Computed values

optB86b-vdW on r²SCAN geometries gives Be diffusion by exchange with a vacancy in MoP (P-6m2) (on P's site, paired with a vacancy of P) (remark: the same calculation in r2SCAN missed its lab check) an activation energy of diffusion at a fixed vacancy concentration of 2.10 eV.
HSE06 on r²SCAN geometries gives an O atom (bonded to 1 In and 3 Zn; 3.16 Å from the defect) at interstitial H (charge -1; as a hydroxyl; nearest metals Zn at 2.6 Å, In at 2.7 Å, Ga at 2.8 Å, Zn at 2.8 Å and In at 2.8 Å) in amorphous mixed oxide of indium, gallium and zinc in the atomic proportions 5:1:6 (remark: such values missed their lab check; a learned potential made the glass; it may ionize in a larger cell; metals trap two of the electrons, and in HSE06 such forms are almost never as stable as charge +1; the sign means little, as η is near 1) a nuclear quadrupole coupling constant C_Q of ¹⁷O of 3.26 MHz.
r²SCAN+rVV10 gives a loss peak (mostly the umbrella of CH3 bonded to C) in the infrared difference spectrum (after less before, reacting groups only, field normal to the surface, 20 cm-1 line width) of the step Et* + H* → C2H6 (earlier: C2H6 dissociates at a bond to H) on bare Rh(111) (1.0 nm² cell) (remark: such values missed their lab check in r2SCAN+rVV10; the product may have lower forms) a vibrational frequency in the harmonic approximation of 1399 cm⁻¹.
HSE06 gives Tc on Al's site in wurtzite AlN (P63mc) (charge -2, spin 2, about Cs symmetry, nucleus: Al with 4 N at 1.82 to 1.91 Å, 3.01 Å from the atom with the most spin, mean of 2 alike) a ²⁷Al nuclear quadrupole coupling constant (NQCC) of -5.79 MHz, an electric field gradient asymmetry parameter of 0.63, a net spin within the atom's Voronoi cell of 0.026 electrons, a Ns↑ − Ns↓ in the atom's PAW sphere of 0.001 electrons, a p-projected spin magnetization within the atom's PAW sphere of 0.004 electrons and a d-orbital spin population in the atom's PAW sphere of 0.005 electrons.
r²SCAN+rVV10 gives the band of the skeletal bend at C bonded to C and two O (mixed with the skeletal bend at C bonded to C and three F; one mode per cell) at the reacting site after the step OH* + CF3COOH → O2CCF3* + H2O on HfO2(-111) (monoclinic, hydroxylated, terminal OH 2.3/nm², bridging OH 2.3/nm²) (1.3 nm² cell) (remark: the product may have lower forms) a band composition (share of the assigned motion) of 64 %.
rev-vdW-DF2 predicts that CH2CHCH adsorbed on Si-terminated IrSi(011) (axes b < a < c) precovered with 15.3 Si per nm² (1.57 nm² cell) (remark: the surface itself rearranges; an adsorbed state may be short-lived; the layer is metastable) has a shortest C-Si distance (adsorbate C, surface Si) of 1.87 angstrom, a max. C-H bond length (adsorbate) of 1.11 angstrom and a maximum C–C bond distance in the adsorbate of 1.49 angstrom.
DD-RSH-CAM predicts that the Re_Sb defect in BiSbTe3 (P2/m) (an ordered alloy) (remark: this method missed its lab check) has a highest stable defect charge state of 1 e and a lower limit of the stable charge states of 0.00 e.
DD-PBE0 on r²SCAN geometries gives interstitially incorporated Ru in amorphous MgAl2O4 (charge +1, Fermi level at mid-gap, mean over cells' lowest sites) (remark: not checked against measurements; a learned potential made the glass) an insertion energy relative to an isolated Ru atom of -2.14 eV.
r2SCAN predicts that an O atom (bonded to 4 In; 3.57 Å from the defect) at an O vacancy (charge 0; the missing O was bonded to 4 In; nearest metals In at 1.8 Å, In at 1.9 Å, In at 2.3 Å, In at 2.8 Å and Zn at 3.8 Å) in amorphous mixed oxide of indium, gallium and zinc in the atomic proportions 3:1:1 (remark: not checked against measurements; a learned potential made the glass; the structure isn't a minimum in HSE06; includes a lasting rearrangement of the glass; with the core hole its sign may differ) has an initial-state oxygen 1s core-electron binding energy minus its mean value in the film without defects of -0.27 eV and an O 1s binding energy shift without final-state effects, relative to the same atom in the absence of the defect of -0.47 eV.
HSE06 on r²SCAN geometries predicts that a Zn atom (bonded to 4 O; 2.47 Å from the defect) at interstitial H (charge -1; as a hydroxyl; nearest metals Zn at 2.5 Å, Zn at 2.5 Å, Zn at 2.8 Å, Zn at 2.9 Å and Ga at 3.0 Å) in amorphous Ga-Zn-O with Ga:Zn = 1:5 (remark: such values missed their lab check; a learned potential made the glass; metals trap two of the electrons, and in HSE06 such forms are almost never as stable as charge +1; includes a lasting rearrangement of the glass) has a ⁶⁷Zn NQCC (C_Q) of 15.2 MHz.
rev-vdW-DF2 on r²SCAN+rVV10 geometries gives Ca adatom on suspended single-layer 1H-MoS2 with a single Re_Mo substitution (remark: not checked against measurements) an activation energy for penetration of the sheet from the site where it lands of 5.65 eV.
DD-PBE0 predicts that F on O's site in amorphous Ga-Zn oxide (Ga:Zn = 1:1) (remark: a learned potential made the glass; not checked against measurements; some of its traps are shallow in r2SCAN, and may ionise in a larger cell) has a spread (1σ) of the +1/-1 defect transition level over sites of 0.23 eV.